Calculations on Pd₅Zn₂Cu [I4/mmm] (fixed Pd₅Au₂Cu cell) with r2SCAN (remark: doubtful) yield a DOS near EF (about ±0.2 eV) of 0.680 states/eV per atom.
Calculations on GaAl₅N₅Sb [P3m1] with LDA yield a formation energy from the elements of -1.25 eV/atom.
Calculations on LaLiZn2Al [Imm2] with PBEsol yield a DOS near EF (about ±0.2 eV) of 0.795 states/eV per atom, a GH of 22.60 GPa, a VRH-averaged elastic modulus E of 59.87 GPa, a free-carrier plasma energy averaged over all directions of 4.083 eV, a directionally averaged resistivity–mean free path product of 12.55 10⁻¹⁶ Ω m² and a Poisson's ratio (Voigt–Reuss–Hill average) of 0.325.
Calculations on YZn₂Ga₂ [I4/mmm] (under 4.5 GPa) with PBEsol (remark: without LO-TO splitting) yield a highest phonon wavenumber at q = 0 (without LO–TO splitting) of 286 cm⁻¹.
Calculations on RbInO₂ [R-3m] with MACE-MPA-0 (machine-learned potential) yield a formation energy from the elements of -1.63 eV/atom.
With GFN1-xTB (tight binding), we obtain for TiIr₇ [Fm-3m] (+1% biaxial strain parallel to (001)) (remark: without LO-TO splitting) a highest phonon wavenumber at q = 0 (without LO–TO splitting) of 171 cm⁻¹.
Calculations on Ta₂SiP₃ [P-4m2] with PBEsol yield an elastic tensor component C33 of 412.4 GPa, an elastic tensor component C44 of 91.23 GPa, a free-carrier plasma energy averaged over all directions of 3.553 eV, an unscreened plasma energy in the basal plane of 4.031 eV, a Drude plasma frequency for light polarized along c of 2.314 eV and a directionally averaged resistivity–mean free path product of 21.68 10⁻¹⁶ Ω m².
With PET-OMAD-S (machine-learned potential), we obtain for EuGe2-type calcium disilicide a bulk modulus K of 57 GPa.
With r2SCAN, we obtain for BeZn₃S₄ [P-4m2] an atomic volume of 18.2 A^3/atom.
Calculations on CuSn₅ [Cmmm] with PBEsol yield a calculated density of 7.697 g/cm³, an average distance from each atom to its closest neighbor of 2.960 Å, a lattice constant a of 5.381 Å, a lattice constant b of 15.83 Å, a unit cell dimension c of 3.329 Å and a ⟨d⟩ from the Cu site to its 12 NNs of 3.168 Å.
Calculations on Sc3As2S [P-3m1] with PET-OMAD-S (machine-learned potential) yield an atomic volume of 18.9 A^3/atom.
With r2SCAN, we obtain for Na2AgCl3 [Immm] (-1% biaxial strain in the (001) plane) (remark: without LO-TO splitting) a highest phonon wavenumber at q = 0 (without LO–TO splitting) of 210 cm⁻¹.
With r2SCAN, we obtain for Y₃Zr [Pm-3m] (remark: without LO-TO splitting) a highest phonon wavenumber at q = 0 (without LO–TO splitting) of 149 cm⁻¹.
With HSE06, we obtain for CaMnSi₂O₆ [R-3] an ω_max(Γ) of the simulation cell of 1097 cm⁻¹ and a maximum atom-resolved spin moment of 4.498 μB.
Calculations on Ag2GaBSSe3 [P1] with r2SCAN yield an average bond length from Ga to its 4 closest atoms of 2.397 Å.
Calculations on In₂Te [Cmcm] (-2% biaxial strain parallel to (100)) with vdW-DF-cx yield a DOS near EF (about ±0.2 eV) of 0.381 states/eV per atom, an energy relative to the unstrained structure of 3.775 meV per atom and a mean in-plane stress (negative in compression) of -1.070 GPa.